Formula & System & Theory & Remark & Average ICOHP of the H-Cu bonds for added H coordinated to 3 Cu [eV] & ICOBI bond index of the H–Cu bonds, averaged over added H with Cu coordination number 3 \\
\hline
H adsorbed on clean Cu(100), coverage 15.8 nm⁻² & periodic surface cell, 1.01 nm² in area & r2SCAN+rVV10 & a rebuilt layer, which a real surface needn't reach; from a provisional projection & -1.33 & 0.17 \\